| Crystal | Space group | Method | Atomic volume [Å³ per atom] |
|---|---|---|---|
| Mo₄N₂H | #160 | DFT-PBEsol | 10.3 |